Computed values

With HSE06, we obtain for Zr-site Ca in Th3P4-type trizirconium tetranitride (1-in-12 replacement) (remark: doubtful: it includes the strain energy of another functional's geometry) a ΔE_sub of 5.42 eV.
Calculations on La-site Ba in MgLaIr₂Ge₂ (space group P3̄m1) (1-in-6 replacement) with PBEsol (remark: doubtful) yield a ΔE_sub of 1.21 eV.
Calculations on Al-site Cd in Cu₃Al (space group Pm3̄n) (1-in-8 replacement) with PBEsol yield a ΔE_sub of 1.27 eV.
Calculations on Mg-site As in AlB2-type magnesium diboride (1-in-18 replacement) with HSE06 (remark: doubtful: it includes the strain energy of another functional's geometry) yield a ΔE_sub of 2.34 eV.
With PBEsol, we obtain for Ga substituting for Hg (site 3 of 4) in CdHg2Te3 (space group P3m1) (1 in 12) (remark: doubtful: it includes the strain energy of another functional's geometry) a ΔE_sub of 0.22 eV.
Calculations on S-site Te in germanium disulphide (space group P4₂/nmc) (1-in-16 replacement) with r2SCAN+rVV10 yield a ΔE_sub of 1.02 eV.
Calculations on substitutional B in hexagonal-diamond germanium (space group P6₃/mmc) (1-in-48 replacement) with PET-OMat-S (machine-learned potential) yield a ΔE_sub of 0.91 eV.
Calculations on Mg-site Pt (site 1 of 2) in clinoenstatite-type magnesium metagermanate (1-in-8 replacement) with SG4 yield a ΔE_sub of 7.57 eV.